First-principles data

SnTiF$_8$ in Cmmm by r2SCAN+rVV10 => formation energy per atom -3.14 eV per atom
AlGeSbO$_6$ in P4$_2$nm by G0W0@r2SCAN => bandgap calculated with G0W0 4.79 eV
IrIn$_{15}$La$_{15}$TlO$_{48}$ in P1 by r2SCANh => calculated E$_g$^SOC 1.29 eV, volumetric mass density 7.46 g/cm^3, energy above the lowest-energy combination of other phases 13 meV per atom
Mo$_8$Ni$_7$LiO$_{32}$ in C2 by HSE06 => E$_g$^HSE06 0.09 eV
Co$_2$Mn$_2$GeSi in P1 by r2SCAN => volumetric mass density 7.33 g/cm^3, energy above the lowest-energy combination of other phases 13 meV per atom, cohesive energy 4.44 eV per atom, DOS at E$_F$ 0.30 per eV per atom
CdIn2GeN4 in I-4 by r2SCAN => formation energy per atom -0.06 eV per atom
Er$_3$O$_3$SeCl in P4/nmm by vdW-DF-cx => volumetric mass density 8.37 g/cm^3, energy above the lowest-energy combination of other phases 29 meV per atom
La2W2O9 in P-1 by HSE06 => calculated minimum direct energy gap 4.51 eV
Mg$_6$GeO$_8$ in P4$_3$32 by a learned potential, on a structure that the potential relaxed and DFT didn't => equilibrium volume V$_0$ from ML force field relaxation only (no DFT relaxation) 9.56 Å³/atom, MLIP formation energy (MLIP-relaxed structure, no DFT relaxation) -2.850 eV per atom, machine-learned force field energy above the hull of competing phases (MLFF-optimised geometry, not optimised by DFT) 91 meV per atom
Cs$_4$Mo$_4$NS$_8$O$_{31}$ in P1 by r2SCAN+U => K$_0$ 27 GPa
ZnCs2Te2 in #132 by r2SCAN+rVV10 => total magnetic moment per atom 0.00 μ_B/atom
Al$_{15}$Zn$_{16}$Ge$_2$As$_{15}$S$_{16}$(01$\bar{1}$2) surface in R3m by r2SCAN (remark: may be polar) => surface energy 0.70 J m-2
SnZn$_{17}$Rb$_{12}$S$_{24}$ in C2, $\mathrm{Li_{Zn}}$ by r2SCAN, against HSE06's band edges => acceptor ionisation energy (E$_A$ − E$_V$) 1.23 eV, depth of the defect's deepest level from the nearer band edge 1.23 eV
TiSc$_3$C$_2$ in P$\bar{3}$m1 by r2SCAN => formation energy per atom -0.58 eV per atom
ZnSc3GaAl2O10 in Cm by r2SCAN => formation energy per atom -3.17 eV per atom
GaInPtYb(112) surface in Pnma by r2SCAN => adsorption energy of intact H$_2$ (r²SCAN) -0.15 eV